Within HISS, V_O + 2 H near the a-HfO2/a-InGa3Zn2O8 interface (distance from interface 1 into the amorphous InGa3Zn2O8: 0.7 Å) (remark: one site in one model; one charge is only metastable; the glass itself may hold the carrier; the passivant doesn't stay bonded at the defect; the same calculation in HSE06 missed its lab check) is found to have a transition level above valence band of amorphous InGa3Zn2O8 (+2/0) of 4.33 eV. Within TASK, N substituting for O near the a-Al2O3/a-InGa3Zn2O8 interface (distance from interface 1 into the amorphous InGa3Zn2O8: 6.3 Å) (remark: one site in one model; a metastable level in HSE06; the glass itself may hold the carrier; includes a wider rearrangement of the stack; an unsure charge correction; the same calculation in HSE06 missed its lab check) is found to have a transition level above valence band of amorphous InGa3Zn2O8 (+4/+3) of 2.54 eV.